Calculations on Cr3Fe [Pm-3n, cubic] with LDA (VWN) (remark: doubtful) yield a D(E) averaged from about 0.2 eV below to about 0.2 eV above E_F of 1.631 states/eV per atom.
Calculations on NV2Zr [Cmmm, orthorhombic] (at p = 5 GPa) with MGGAC yield a D(E) averaged from about 0.2 eV below to about 0.2 eV above E_F of 0.865 states/eV per atom and a mean Fermi velocity ⟨v_F⟩ of 2.239 10⁵ m/s.
Calculations on AsPd5Pt [P4/mmm, tetragonal] (+1.5% biaxial strain parallel to (001)) with GGA-PBEsol yield a D(E) averaged from about 0.2 eV below to about 0.2 eV above E_F of 0.727 states/eV per atom, a strain energy E_s of 4.547 meV atom⁻¹ and a mean biaxial stress (tension positive) of 3.109 GPa.
With r²SCAN, we obtain for Ag2Ge2U [I4/mmm, tetragonal] a D(E) averaged from about 0.2 eV below to about 0.2 eV above E_F of 0.384 states/eV per atom, a spin polarisation of the electronic states near the Fermi level of 45.48 % and a maximum local spin moment of 2.697 Bohr magnetons.
Calculations on Ag3Mo5Ni2 [Cm, monoclinic] (at p = 10 GPa) with r²SCAN yield a D(E) averaged from about 0.2 eV below to about 0.2 eV above E_F of 0.669 states/eV per atom.
Calculations on LiNiPdSc [F-43m, cubic] with r²SCAN yield a D(E) averaged from about 0.2 eV below to about 0.2 eV above E_F of 0.497 states/eV per atom and a mean Fermi velocity ⟨v_F⟩ of 4.970 10⁵ m/s.
Calculations on CrCuGa2Ir2Ti2 [P-4m2, tetragonal] with MS-PBEl yield a D(E) averaged from about 0.2 eV below to about 0.2 eV above E_F of 0.441 states/eV per atom, a spin polarisation of the electronic states near the Fermi level of -30.72 % and a maximum local spin moment of 1.850 Bohr magnetons.
Calculations on AsBInP [R3m, rhombohedral] with r²SCAN yield a D(E) averaged from about 0.2 eV below to about 0.2 eV above E_F of 0.244 states/eV per atom and a mean Fermi velocity ⟨v_F⟩ of 7.509 10⁵ m/s.
Calculations on CoNiSi2 [P2_1/m, monoclinic] with optB88-vdW yield a D(E) averaged from about 0.2 eV below to about 0.2 eV above E_F of 0.370 states/eV per atom, a spin polarisation of the electronic states near the Fermi level of -26.64 % and a maximum local spin moment of 0.328 Bohr magnetons.
Calculations on PdCuAuIn [Pmmm] (at 4.5 GPa) with MS2 yield a D(E) averaged from about 0.2 eV below to about 0.2 eV above E_F of 0.357 states/eV per atom and a mean Fermi velocity ⟨v_F⟩ of 7.745 10⁵ m/s.
With r2SCAN+SOC, we obtain for GaPd5Zr [P4/mmm, tetragonal] (uniaxially strained by +2% along [001]) a D(E) averaged from about 0.2 eV below to about 0.2 eV above E_F of 0.164 states/eV per atom, a strain energy E_s of 2.211 meV atom⁻¹ and a uniaxial stress (+ tensile, − compressive) of 2.281 GPa.
With r2SCAN+SOC, we obtain for VO2 [Fm-3m] (on the lattice of WO2) a D(E) averaged from about 0.2 eV below to about 0.2 eV above E_F of 0.796 states/eV per atom, a maximum local spin moment of 1.270 Bohr magnetons and a maximum magnitude of the site-projected orbital moment of 0.025 Bohr magnetons.
With GGA-PBEsol, we obtain for V3W5 [Im-3m, cubic] (uniaxially strained by +2.4% along [111]) a D(E) averaged from about 0.2 eV below to about 0.2 eV above E_F of 0.550 states/eV per atom and a uniaxial stress (+ tensile, − compressive) of 5.728 GPa.
With rMS-RPBEl, we obtain for V2Fe [I4/mmm] (on the lattice of V2Ru) (remark: doubtful) a D(E) averaged from about 0.2 eV below to about 0.2 eV above E_F of 0.657 states/eV per atom, a mean Fermi velocity ⟨v_F⟩ of 3.867 10⁵ m/s, a spin polarisation of the electronic states near the Fermi level of 8.43 % and a maximum local spin moment of 1.774 Bohr magnetons.
Calculations on A15 AuNb3 with AM05 yield a D(E) averaged from about 0.2 eV below to about 0.2 eV above E_F of 1.484 states/eV per atom.
With GGA-PBEsol, we obtain for AlMoN2 [P-3m1] a D(E) averaged from about 0.2 eV below to about 0.2 eV above E_F of 0.283 states/eV per atom and a mean Fermi velocity ⟨v_F⟩ of 6.294 10⁵ m/s.